Computed values

Within rev-vdW-DF2//r2SCAN+rVV10, the reaction O-H* + P(NMe2)3 → O-P(NMe2)2* + HNMe2 (first ligand exchange) on α-cristobalite SiO2(101) with 4.9 single silanols per nm² (1.63 nm² cell) (remark: r2SCAN+rVV10 missed its lab check on barriers) is found to have an activation energy from the adsorbed state of 0.99 eV, a transition state energy with respect to the isolated reactants of 0.12 eV, a reverse barrier relative to an intermediate state of 1.19 eV and an effective energy barrier including the desorption step (largest climb from any state to any later state) of 0.99 eV.
Al0.75Sc0.25N (wurtzite, compensated vacancies, cation sites 2.08% vacant, N sites 2.08% vacant) (zero external stress, random alloy modelled by one Al35Sc12N47 SQS, no domain walls) was studied in DFT (PBEsol), where its d33 equals 24.2 pm/V, its d31 equals -8.0 pm/V, its d15 equals -2.5 pm/V and its substrate-clamped piezoelectric response d33,f along c equals 14.22 pm/V.
an isolated pair of neutral Ne and P atoms (lowest electronic state found, spin-unrestricted) was studied in scalar-relativistic r2SCAN, where its number of excess majority-spin electrons at a distance of 1.4 Å equals 1, its number of excess majority-spin electrons at a distance of 1.5 Å equals 1, its number of excess majority-spin electrons at a distance of 1.6 Å equals 1, its number of excess majority-spin electrons at a distance of 1.8 Å equals 3, its number of excess majority-spin electrons at a distance of 2 Å equals 3 and its number of excess majority-spin electrons at a distance of 2.2 Å equals 3.
Within ωB97X-D3(BJ), the saddle point of the gas-phase WCl5 + Si(OCH3)(OSiH3)3 → W(CH3O)Cl4 + SiCl(OSiH3)3 reaction (doublet path; second reactant: a molecular model of a methoxy group; surface modeled: silica) is found to have a r_Si–Cl (forming bond) of 2.35 angstrom and a Mayer bond order of the incipient Si···Cl bond of 0.60.
the F-transfer step from adsorbed MoF5 to the Mo(110) surface, MoF5* → MoF4* + F* was studied in optB88-vdW//rev-vdW-DF2 (remark: the same calculation in rev-vdW-DF2 missed its lab check; it probably has a faster way to split), where its ETS − EIS, with the adsorbed reactant as initial state equals 0.09 eV and its apparent activation barrier, referenced to the gas-phase reactant equals -3.99 eV.
Within r2SCAN meta-GGA, Ti-doped Σ11 (113)[1-10] symmetric tilt grain boundary in fcc Rh (area per solute atom of 0.84 nm²) (remark: this method missed its lab check) is found to have an E_seg,min (from a bulk Rh substitutional site, negative if bound) of -0.05 eV.
Within r2SCAN meta-GGA, one B atom captured by the Si monovacancy in RhSi in Pnma (B with 6 Rh and 2 Si neighbors) is found to have a minimum B-Rh distance of 2.31 angstrom, a minimum B-Si distance of 2.61 angstrom and a B–vacancy distance (vacancy on the nearest ideal Si site) of 0.02 angstrom.
Within r2SCAN on r2SCAN+rVV10 geometries, a Si atom (in C6H15O3Si; bonded to 3 O, and to O of the surface) of reacted Si(OEt)4 (split into C6H15O3Si (on Ir and O) and C2H5O (on Ir)) on O-covered Ir(111) (0.25 ML, fcc sites, 2×2) (at a coverage of 0.98/nm²) (remark: other products may be lower) is found to have a Si Bader charge (ground state) of 3.19 e, a final-state partial charge on Si from Bader analysis, including the charge of the core hole of 3.38 e and an adsorbate's uptake of Bader electrons in response to core ionisation (overstates the charge transfer) of 0.60.
An interstitial F atom in rhombohedral InSe was studied in HSE06 + a hydrogenic model with r2SCAN's band mass (remark: a lower state may be missing; this method missed its lab check), where its acceptor level (1-/0) above Ev equals 0.04 eV and its acceptor level (1-/0) below Ec equals 1.12 eV.
Within DFT (PBEsol), the band of the rock of CH3 bonded to Al (the 2nd highest in wavenumber of 3 such; 2 modes per cell) at the reacting site after the step Si-H* + AlMe3 → Si-AlMe2* + CH4 on Si(100)-(2×1), with one H on each dimer atom (1.2 nm² cell) (remark: not checked against measurements; the product may have lower forms) is found to have an integrated IR absorption intensity per cell, polarised along the surface normal of 0.4 km/mol.
A Ga atom (bonded to 3 O and 1 H; to 4 O without the defect; 1.42 Å from the defect) at an O vacancy holding one H (charge -1; as H on metal; the missing O was bonded to 1 In, 1 Ga and 1 Zn; nearest metals Ga at 1.4 Å, In at 1.8 Å, Zn at 2.2 Å, In at 3.2 Å and Zn at 3.3 Å) in a-In–Ga–Zn–O with cation ratio In:Ga:Zn = 4:2:3 was studied in HSE06 on r2SCAN geometries (remark: such values missed their lab check; a learned potential made the glass; it may ionize in a larger cell; metals trap two of the electrons, and in HSE06 such forms are almost never as stable as charge +1), where its ⁷¹Ga quadrupole coupling C_Q (eQV_zz/h) equals -13.8 MHz.
The etch step (*Ge)(*GeH)2GeH + HF(g) + H2O(g) → (*Ge)(*GeH)GeHF + *GeH2 + H2O(g) (HF breaking the Ge-Ge chain bond, with H2O as the proton's relay) on Ge(110), with one H on each top Ge atom (1.36 nm² cell) was studied in HSE06-D3(BJ)//r2SCAN+rVV10 (remark: its k-points omit Γ, so the gap may be too wide), where its bottom of the slab's unoccupied states relative to vacuum at the end of the step, with any evolved gas removed equals -2.87 eV.
Within ωB97M-V/SMD//B3LYP-D4 with 12 explicit outer waters, [Sr(C2H4NO2)(H2O)7]+ (solvent: water) (dodecahedral, singlet, ligand bound by 1 carboxyl O; ligand, in any protonation state: glycinate) is found to have a total charge on the outer waters from IAO population analysis of 0.27 e.
Within PBEsol ΔSCF on r2SCAN+rVV10 geometries, a surface Ru atom (bonded to 9 Ru, and to N of the adsorbate; 1.2 Å below the adsorbate-free surface's top heavy atom) beside intact adsorbed 1,2,4-triazole on (2×2)-O_hcp/Ru(0001) at θ_O = 0.25 (at a coverage of 0.99/nm²) (remark: its lab check passed, but had no case like this) is found to have a Ru 3d5/2 core-level binding energy relative to EF (calibrated against one experimental peak) of 279.78 eV and a ruthenium 3d5/2 core-electron binding energy shift (ΔCEBE) from the same level in the substrate of -0.22 eV.
the fluorine–scandium neutral-atom pair in isolation (vs. Ecm, classical scattering on the repulsive part of V(r), lowest state found) was studied in scalar-relativistic PBE0 (remark: not checked against measurements), where its momentum-transfer cross section at 100 eV equals 2.18 Å², its momentum-transfer cross section at 300 eV equals 1.27 Å², its momentum-transfer cross section at 1000 eV equals 0.612 Å² and its momentum-transfer cross section at 3000 eV equals 0.249 Å².
Within HSE06 on r2SCAN geometries, an In atom (bonded to 5 O; 4.00 Å from the defect) at an O vacancy holding one H (charge +1; as H on metal; the missing O was bonded to 3 In and 1 Zn; nearest metals Zn at 2.2 Å, In at 2.2 Å, In at 2.3 Å, In at 2.3 Å and Zn at 3.4 Å) in amorphous indium-zinc oxide (2:1 In:Zn) (remark: such values missed their lab check, which had only other elements; a learned potential made the glass) is found to have an indium-115 quadrupolar coupling C_Q of -88 MHz.
The etch step *PtF2 + *F → PtF3(g) (the Pt is an adatom, and takes F from the terrace) on Pt(111) bearing 0.9 terrace F per nm² (surface unit cell of 1.07 nm²) was studied in RPBE//r2SCAN+rVV10 (remark: not checked against measurements; its electronic state is in doubt; the open-shell product is less sure), where its overall activation barrier including product desorption (maximum energy increase from any state to a subsequent one) equals 2.22 eV.
a 180° wall with an (010) wall plane in the polar o-phase (Pca2_1) of Zr0.75Hf0.25O2 (with the tetragonal pattern reversed and the polar layers in register, which is locally Pbca, cations ordered with one Hf in each 12-atom cell) was studied in r2SCAN+rVV10, where its average bond length of Hf in the domain interior equals 2.144 angstrom, its average bond length of Zr in the domain interior equals 2.160 angstrom, its mean bond length of Hf at the wall equals 2.143 angstrom, its mean bond length of Zr at the wall equals 2.158 angstrom, its mean Hf bond length at the transition state for domain-wall motion equals 2.129 angstrom and its mean Zr bond length at the transition state for domain-wall motion equals 2.150 angstrom.
PF2O adsorbed on Co(0001) was studied in RPBE//rev-vdW-DF2 (remark: the same calculation in rev-vdW-DF2 missed its lab check), where its formation energy referenced to gas-phase H2O, PH3, HF and H2 equals -1.57 eV.
amorphous Ta2O5 with OH (rearranged, 3.1 HF adsorbed per nm²) (surface unit cell of 1.27 nm²) was studied in HSE06//r2SCAN+rVV10 (remark: one patch of a glass that a learned potential made), where its ΔV_vac relative to the unmodified surface, referenced to the bulk-like potential in the slab interior equals 0.43 eV.
monoclinic Ga2O3 (β phase, C2/m) with a substitutional Ge density of 6.3×10²⁰/cm³ (1.67% of the Ga lattice sites) (periodic array of neutral dopants, site beside 4 O, at the undoped r2SCAN lattice, site symmetry m) was studied in r2SCAN meta-GGA (remark: not checked against measurements; another form is close in energy, and other methods may prefer it), where its change in the Fermi level's height above the CBM on including SOC (rigid bands of the undoped host filled with as many electrons) equals 0.000 eV.
Within scalar-relativistic r2SCAN, the gallium–lead neutral-atom pair in isolation (lowest state found, E(AB) − E(A) − E(B)) (remark: not checked against measurements) is found to have an interatomic potential at 0.8 Å of 554.6 eV, an interatomic potential at 0.9 Å of 342.8 eV and an interatomic potential at 1 Å of 213.8 eV.
Within optB88-vdW//rev-vdW-DF2, the splitting of surface-bound CH3CHCH2 into surface-bound CH3CCH2 and one hydrogen adatom on the (001) face of beta-Mo2N terminated by molybdenum and nitrogen (remark: the same calculation in rev-vdW-DF2 missed its lab check) is found to have an ETS − EIS, with the adsorbed reactant as initial state of 0.47 eV and an apparent activation barrier, referenced to the gas-phase reactant of -0.93 eV.
Within HSE06 hybrid DFT, a P-for-Si substitution adjacent to the N vacancy in beta-Si3N4 in P63/m (charge -1, spin 1/2, on the N site with 3 Si at a mean 1.74 Å, about C1 symmetry, nucleus: Si with 4 N at 1.72 to 1.74 Å, 5.4 Å from the atom with the most spin) (remark: this charge is never the stable one) is found to have a local spin population from Voronoi analysis of 0.009 electrons, a PAW-sphere s spin population of the atom of 0.003 electrons, a PAW-sphere p spin population of the atom of 0.004 electrons and a d-projected spin magnetization within the atom's PAW sphere of 0.001 electrons.